Calculated properties

A (0 0 1)-oriented surface of AuCu₂Sn [Cmcm] (8.8 Å thin film) was studied in PET-OMAD-S (machine-learned potential), where its surface energy per unit area equals 0.92 J m-2.

GePb₃C₃Sn [Pmm2] was studied in r2SCAN+rVV10 (remark: doubtful: it includes the strain energy of another functional's geometry), where its E_form equals 1.08 eV/atom.